DFT results

According to r2SCAN meta-GGA, the (110) surface of Ba2CaRuO6 (space group Fm-3m) (ending in 2 O over Ba2CaRuO2) has a WF of 4.32 eV.

At the r²SCAN with HSE06 band edges level, a nitrogen substitutional on oxygen (N(O)) in Li5TlO4 (space group P4_2/nmc) (Wyckoff site 8g, x = 0.25, y = 0.64, z = 0.02) shows a luminescence band width at 300 K for capture of an electron by the defect with charge 0 of 0.48 eV.

According to HSE06 hybrid DFT, an aluminum-site vacancy (V(Al)) in theta-alumina (4i Wyckoff site with reduced coordinates (0.09, 0, 0.3)) has a luminescence band width at 300 K for capture of an electron by the defect with charge -2 of 0.83 eV.

According to HSE06 hybrid DFT, a chromium substitutional on aluminum (Cr(Al)) in ordered Sr2.5Ca0.5AlO4F (space group Fmm2) has a (3+/2+) thermodynamic transition level above the valence band edge of 0.06 eV, a (3+/2+) thermodynamic transition level below the conduction band edge of 5.93 eV, a (2+/+) thermodynamic transition level above the valence band edge of 1.17 eV, a (2+/+) thermodynamic transition level below the conduction band edge of 4.82 eV, a (+/0) thermodynamic transition level above the valence band edge of 2.93 eV and a (+/0) thermodynamic transition level below the conduction band edge of 3.06 eV.

At the r²SCAN with HSE06 band edges level, interstitial H in Ca3WO6 (space group R-3) shows a (+/0) thermodynamic transition level above the valence band edge of 3.64 eV and a (+/0) thermodynamic transition level below the conduction band edge of 1.24 eV.

At the HSE06 hybrid DFT level, a hydrogen interstitial (H(i)) in ZnSnP14 (space group Pnma) shows a (+/−) thermodynamic transition level above the valence band edge of 1.42 eV and a (+/−) thermodynamic transition level below the conduction band edge of 0.47 eV.

At the r2SCAN meta-GGA level, a random alloy of Ba0.892Ca0.108O (space group Fm-3m) shows an average first-neighbour Ba–O interatomic distance of 2.76 angstrom and an average first-neighbour Ca–O interatomic distance of 2.57 angstrom.

At the r²SCAN+rVV10 with HSE06 band edges level, a selenium-site vacancy (V(Se)) in Sn2P2Se6 (tin selenohypodiphosphate) (space group P2_1/c) (site multiplicity 4, Wyckoff letter e, coordinates 0.1 0.19 0.94) shows a (2+/0) thermodynamic transition level above the valence band edge of 0.13 eV, a (2+/0) thermodynamic transition level below the conduction band edge of 1.58 eV, a (0/2−) thermodynamic transition level above the valence band edge of 1.38 eV and a (0/2−) thermodynamic transition level below the conduction band edge of 0.33 eV.

At the r²SCAN with HSE06 band edges level, a fluorine substitutional on oxygen (F(O)) in pyrite-type tin dioxide (space group Pa-3) (optimal growth conditions for forming the defect) shows a formation energy at the VBM for charge state +1 of -2.63 eV and a formation energy at the VBM for charge state 0 of -0.07 eV.

At the r²SCAN+rVV10 with HSE06 band edges level, In on Cd's site in CdZn2Te3 (space group Cc) shows an unpaired electron number in the q = +1 state of 0.00, an unpaired electron number in the q = 0 state of 1 and an unpaired electron number in the q = -1 state of 0.00.

According to r2SCAN meta-GGA, F on O's site next to W on Hf's site in HfZrO4 (space group Pc) (an ordered alloy) has a (3+/2+) thermodynamic transition level above the valence band edge of 2.27 eV, a (2+/+) thermodynamic transition level above the valence band edge of 2.54 eV, a (+/0) thermodynamic transition level above the valence band edge of 3.71 eV and a (0/−) thermodynamic transition level above the valence band edge of 3.87 eV.

According to r2SCAN meta-GGA, an isolated Pt impurity in tetragonal pentamolybdenum trisilicide (remark: it replaces Si; with a chemical potential of -0.75 eV for the replaced atom) has an E_sol relative to the pure solute element of 0.01 eV.